First-principles data

According to GGA-PBEsol, TiNb2Si2C5 [P3m1] has a frequency of the lowest Γ-point optical mode (negative values denote imaginary frequencies) of 44.71 1/cm.
At the vdW-DF3-opt1 level, CuInSn [F-43m] (remark: doubtful: it includes the strain energy of another functional's geometry) shows an enthalpy of formation of -0.01 eV atom⁻¹.